Sc-doped m-Hf0.5Zr0.5O2 (P21/c), 18.8 cat% Sc, with 4.69% compensating O vacancies, zero external stress, random alloy modelled by one Hf13Zr13Sc6O61 SQS
functional: r2SCAN+rVV10
remark: not checked against measurements
Hill bulk modulus, B_H: 194 GPa
Hill average of the shear modulus, μ_H: 89 GPa

cation-codoped polar orthorhombic HfO2 containing Gd (3.12% of cation sites) and Nb (3.12% of cation sites), zero external stress, random alloy modelled by one Hf30GdNbO64 SQS
functional: DFT-PBEsol
remark: not checked against measurements
Hill bulk modulus, B_H: 215 GPa
Hill average of the shear modulus, μ_H: 110 GPa

polar orthorhombic (Pca21) Hf0.5Zr0.5O2 with Nd on 12.5% of the cation sites and compensating vacancies on 3.12% of the O sites, zero external stress, random alloy modelled by one Hf14Zr14Nd4O62 SQS
functional: DFT (LDA)
remark: not checked against measurements
Hill bulk modulus, B_H: 215 GPa
Hill average of the shear modulus, μ_H: 88 GPa

tetragonal (P42/nmc) ZrO2:Lu with Lu at a cation-site fraction of 18.8% and compensating V_O at an O-site fraction of 4.69%, zero external stress, random alloy modelled by one Zr26Lu6O61 SQS
functional: r2SCAN+rVV10
remark: not checked against measurements; nearer to cubic than to tetragonal
Hill bulk modulus, B_H: 151 GPa
Hill average of the shear modulus, μ_H: 61 GPa

Pca2_1 HfO2:(Al,Ge) with 12.5% Al and 6.25% Ge on the cation sublattice and 3.12% charge-compensating V_O on the O sublattice, zero external stress, random alloy modelled by one Hf26Al4Ge2O62 SQS
functional: DFT-HSE06
remark: not checked against measurements; the polar phase is strongly distorted; uncertain, as one strain is very soft
Hill bulk modulus, B_H: 173 GPa
Hill average of the shear modulus, μ_H: 71 GPa

polar orthorhombic (Pca21) ZrO2 with Al on 12.5% of the cation sites, Ti on 6.25% of the cation sites and compensating vacancies on 3.12% of the O sites, stress-free, one quasi-random Zr26Al4Ti2O62 cell
functional: DFT-PBEsol
remark: not checked against measurements; uncertain, as one strain is very soft
Hill bulk modulus, B_H: 158 GPa
Hill average of the shear modulus, μ_H: 71 GPa

polar orthorhombic (Pca21) ZrO2 with Sb on 6.25% of the cation sites and compensating vacancies on 1.56% of the O sites, zero external stress, random alloy modelled by one Zr30Sb2O63 SQS
functional: DFT-PBEsol
remark: not checked against measurements
Hill bulk modulus, B_H: 191 GPa
Hill average of the shear modulus, μ_H: 95 GPa

monoclinic (P21/c) Hf0.5Zr0.5O2 where Gd and Sc occupy 3.12% and 3.12% of the cation sites and compensating vacancies occupy 1.56% of the O sites, zero external stress, random alloy modelled by one Hf15Zr15GdScO63 SQS
functional: r2SCAN+rVV10
remark: not checked against measurements
Hill bulk modulus, B_H: 177 GPa
Hill average of the shear modulus, μ_H: 95 GPa

Pca21-phase HfO2 with W on 6.25% and vacancies on 3.12% of the cation sites, the vacancies compensating the dopant charge, zero external stress, random alloy modelled by one Hf29W2O64 SQS
functional: DFT-PBEsol
remark: not checked against measurements
Hill bulk modulus, B_H: 192 GPa
Hill average of the shear modulus, μ_H: 103 GPa

polar orthorhombic (Pca21) ZrO2 with La on 3.12% of the cation sites and Ta on 3.12% of the cation sites, stress-free, one quasi-random Zr30LaTaO64 cell
functional: DFT (LDA)
remark: not checked against measurements
Hill bulk modulus, B_H: 218 GPa
Hill average of the shear modulus, μ_H: 106 GPa

Pca2_1 HfO2:(La,Si) with 6.25% La and 3.12% Si on the cation sublattice and 1.56% charge-compensating V_O on the O sublattice, zero external stress, random alloy modelled by one Hf29La2SiO63 SQS
functional: DFT-r2SCAN
remark: not checked against measurements; a more distorted form of the stress-free polar phase is lower
Hill bulk modulus, B_H: 199 GPa
Hill average of the shear modulus, μ_H: 96 GPa

3.12 cat.% Sn-doped tetragonal ZrO2 (P42/nmc) with 1.56% uncompensated O vacancies per O site, zero external stress, random alloy modelled by one Zr31SnO63 SQS
functional: r2SCAN+rVV10
remark: not checked against measurements
Hill bulk modulus, B_H: 186 GPa
Hill average of the shear modulus, μ_H: 68 GPa

Pca2_1 ZrO2:(La,Ge) with 12.5% La and 6.25% Ge on the cation sublattice and 3.12% charge-compensating V_O on the O sublattice, zero external stress, random alloy modelled by one Zr26La4Ge2O62 SQS
functional: DFT-PBEsol
remark: not checked against measurements; the polar phase is strongly distorted; a more distorted form of the stress-free polar phase is lower
Hill bulk modulus, B_H: 146 GPa
Hill average of the shear modulus, μ_H: 64 GPa

In-doped m-HfO2 (P21/c), 12.5 cat% In, with 3.12% compensating O vacancies, zero external stress, random alloy modelled by one Hf28In4O62 SQS
functional: r2SCAN+rVV10
remark: not checked against measurements
Hill bulk modulus, B_H: 203 GPa
Hill average of the shear modulus, μ_H: 93 GPa

cation-codoped polar orthorhombic Hf0.5Zr0.5O2 containing La (12.5% of cation sites) and W (6.25% of cation sites), zero external stress, random alloy modelled by one Hf13Zr13La4W2O64 SQS
functional: DFT-HSE06
remark: not checked against measurements
Hill bulk modulus, B_H: 140 GPa
Hill average of the shear modulus, μ_H: 74 GPa

Pca2_1 Hf0.5Zr0.5O2:(La,Al) with 3.12% La and 3.12% Al on the cation sublattice and 1.56% charge-compensating V_O on the O sublattice, zero external stress, random alloy modelled by one Hf15Zr15LaAlO63 SQS
functional: DFT (LDA)
remark: not checked against measurements
Hill bulk modulus, B_H: 201 GPa
Hill average of the shear modulus, μ_H: 105 GPa

Mn-doped m-ZrO2 (P21/c), 9.38 cat% Mn, with 4.69% compensating O vacancies, zero external stress, random alloy modelled by one Zr29Mn3O61 SQS
functional: r2SCAN+rVV10
remark: not checked against measurements
Hill bulk modulus, B_H: 188 GPa
Hill average of the shear modulus, μ_H: 81 GPa

polar orthorhombic (Pca21) Hf0.5Zr0.5O2 with Ga on 18.8% of the cation sites and compensating vacancies on 4.69% of the O sites, stress-free, one quasi-random Hf13Zr13Ga6O61 cell
functional: DFT-PBEsol
remark: not checked against measurements
Hill bulk modulus, B_H: 170 GPa
Hill average of the shear modulus, μ_H: 76 GPa

tetragonal (P42/nmc) Hf0.5Zr0.5O2 with Sn on 6.25% of the cation sites, stress-free, one quasi-random Hf15Zr15Sn2O64 cell
functional: r2SCAN+rVV10
remark: not checked against measurements
Hill bulk modulus, B_H: 148 GPa
Hill average of the shear modulus, μ_H: 53 GPa

cation-codoped polar orthorhombic Hf0.5Zr0.5O2 containing Ge (3.12% of cation sites) and Ti (3.12% of cation sites), zero external stress, random alloy modelled by one Hf15Zr15GeTiO64 SQS
functional: r2SCAN+rVV10
remark: not checked against measurements
Hill bulk modulus, B_H: 193 GPa
Hill average of the shear modulus, μ_H: 105 GPa

tetragonal HfO2 (P42/nmc) whose O sites are 3.12% vacant, uncompensated, Hf32O62 periodic cell, no epitaxial constraint, relaxed lattice
functional: r2SCAN+rVV10
remark: not checked against measurements
Hill bulk modulus, B_H: 205 GPa
Hill average of the shear modulus, μ_H: 68 GPa

polar orthorhombic (Pca21) ZrO2 with Sn on 18.8% of the cation sites, stress-free, one quasi-random Zr26Sn6O64 cell
functional: DFT-HSE06
remark: not checked against measurements; uncertain, as one strain is very soft
Hill bulk modulus, B_H: 114 GPa
Hill average of the shear modulus, μ_H: 80 GPa

polar orthorhombic (Pca21) Hf0.5Zr0.5O2 with Ce on 9.38% of the cation sites, stress-free, one quasi-random Zr15Hf14Ce3O64 cell
functional: DFT-HSE06
remark: not checked against measurements
Hill bulk modulus, B_H: 210 GPa
Hill average of the shear modulus, μ_H: 105 GPa

Pca2_1 HfO2:Sc with 6.25% Sc on the cation sublattice and 1.56% compensating plus 1.56% uncompensated V_O on the O sublattice, zero external stress, random alloy modelled by one Hf30Sc2O62 SQS
functional: r2SCAN+rVV10
remark: not checked against measurements
Hill bulk modulus, B_H: 221 GPa
Hill average of the shear modulus, μ_H: 111 GPa